{"compound": "Hf4AlC2N", "space_group": "P63mc, no. 186", "method": "r²SCAN", "total magnetic moment per atom [μB/atom]": 0.00}
{"compound": "Mn2Fe5Al", "space_group": "P4/mmm, no. 123", "method": "r²SCAN", "total magnetic moment per atom [μB/atom]": 1.36}